With r2SCAN on HSE06 geometries, we obtain for a beryllium dopant on a zirconium site in m-ZrO$_{2}$ (charge -1, spin 1/2, about C1 symmetry, nucleus: Zr with 7 O at 2.03 to 2.38 Å, 2.12 Å from the atom with the most spin) (remark: this charge is never the stable one) a ⁹¹Zr nuclear quadrupole coupling constant (NQCC) of -34.4 MHz and a spin-up minus spin-down electron count in the atom's Voronoi cell of -0.015 electrons.